Computed values

r2SCAN meta-GGA run on RbBaScGe2O7 [P21/m] finished: magnetic moment = 0.00 μB/atom
r2SCAN+rVV10 run on BaCu2S2 [I4/mmm] finished: magnetic moment = 0.00 μB/atom
vdW-DF-cx run on iodine(V) fluoride (IF5) [Cm] finished: magnetic moment = 0.00 μB/atom
r2SCAN+rVV10 run on delafossite AgRhO2 finished: magnetic moment = 0.00 μB/atom
r2SCAN+D4 run on zinc antimonite (ZnSb2O4) [Pbcn] finished: magnetic moment = 0.00 μB/atom
vdW-DF3-opt2 run on CsCl-type caesium bromide [Pm-3m] finished: magnetic moment = 0.00 μB/atom
r2SCAN+rVV10 run on magnesium methanide (Mg2C) [Fm-3m] finished: magnetic moment = 0.00 μB/atom
DFT (PBE) run on LiAu3 [Pm-3m] finished: magnetic moment = 0.00 μB/atom
r2SCAN+rVV10 run on TiBr [R-3m] finished: magnetic moment = 0.00 μB/atom
DFT (PBE) run on CsCl-type YAg finished: magnetic moment = 0.00 μB/atom
r2SCAN+rVV10 run on K4InCl5 [I4/m] finished: magnetic moment = 0.00 μB/atom
r2SCAN+rVV10 run on Ca2MgAs2 [Cmc21] finished: magnetic moment = 0.00 μB/atom
r2SCAN+rVV10 run on Ba2AgIO6 [Fm-3m] finished: magnetic moment = 0.00 μB/atom
r2SCAN+rVV10 run on Cs3Bi2Cl9 [R3m] finished: magnetic moment = 0.00 μB/atom
r2SCAN meta-GGA run on CaCo2O4 [P21/m] finished: magnetic moment = 0.00 μB/atom
r2SCAN meta-GGA run on Ba2NiSi3 [P-62m] finished: magnetic moment = 0.00 μB/atom
r2SCAN+rVV10 run on TlSnCl5 [C2/m] finished: magnetic moment = 0.00 μB/atom
r2SCAN meta-GGA run on Cd2AsCl2 [P21/c] finished: magnetic moment = 0.00 μB/atom
r2SCAN meta-GGA run on PbTiO3 [R3m] finished: magnetic moment = 0.00 μB/atom
r2SCAN meta-GGA run on LuInS3 [Cmc21] finished: magnetic moment = 0.00 μB/atom
r2SCAN+rVV10 run on AgZn2AlSe4 [I-42m] finished: magnetic moment = 0.00 μB/atom
DFT (PBEsol) run on Sr3MgSnO6 [R-3c] finished: magnetic moment = 0.00 μB/atom
DFT (PBE) run on Ni3P [Pm-3m] finished: magnetic moment = 0.00 μB/atom
r2SCAN meta-GGA run on TlRhS2 [R-3m] finished: magnetic moment = 0.00 μB/atom
HSE06+D3 run on Pb2SnClF5 [P4mm] finished: magnetic moment = 0.00 μB/atom
r2SCAN meta-GGA run on RbBiSc2O6 [R-3] finished: magnetic moment = 0.00 μB/atom
r2SCAN meta-GGA run on NaBa4B3N6 [Im-3m] finished: magnetic moment = 0.00 μB/atom
r2SCAN meta-GGA run on SrGaC3 [R-3m] finished: magnetic moment = 0.00 μB/atom
r2SCAN meta-GGA run on W5Al2C4 [R3m] finished: magnetic moment = 0.00 μB/atom
r2SCAN meta-GGA run on TlCuBeSe2 [Cmme] finished: magnetic moment = 0.00 μB/atom
r2SCAN meta-GGA run on BaIr2Si2 [I4/mmm] finished: magnetic moment = 0.00 μB/atom
r2SCAN+D4 run on hafnium nitride iodide (HfNI) [P4/nmm] finished: magnetic moment = 0.00 μB/atom